| compound | space group | case | method | specific surface energy [J/m^2] |
|---|---|---|---|---|
| Fe$_3$Si | I$\bar{4}$2m, No. 121 | (310) slab | r2SCAN meta-GGA | 2.03 |
| Nb3Sb | Pm-3n | (100) surface | r2SCAN meta-GGA | 2.16 |